Q: What does r2SCAN+rVV10 give for initially clean Ge(100)-p(2×2) with buckled dimers after adsorption of 7.8 F atoms per nm² (1.28 nm² surface cell) (remark: a rebuilt layer, which a real surface needn't reach; this method missed its lab check on level shifts)?
A: The ΔE_vac vs. the unmodified surface (referenced to the potential deep in the slab) is 1.93 eV.

Q: What does ωB97M-V without VV10//ωB97X-D3(BJ) give for gaseous HfF(NH2) (name: amidofluorohafnium) (remark: not checked against measurements; the spin-orbit correction may lower a closed shell slightly too much)?
A: The orientationally averaged static electronic polarizability is 12.3 Å³.

Q: What does transition-state theory on ωB97M-V//PBE0-D3(BJ) give for the gas-phase reaction Y(OEt)3 → Y(OH)(OEt)2 + C2H4 (remark: not checked against measurements)?
A: The log10(k∞/s⁻¹) at 200 °C is -17.5, the log10(k∞/s⁻¹) at 300 °C is -12.1 and the log10(k∞/s⁻¹) at 400 °C is -8.2.

Task: estimate the RPBE//rev-vdW-DF2 result for Co(CO)2 adsorbed on Co/Si-terminated CoSi2(110) (remark: the same calculation in rev-vdW-DF2 missed its lab check; some starts fell apart, so it may be short-lived).
Answer: ΔE_form (ref. Co(s), CH4(g), H2O(g), H2(g)) 2.95 eV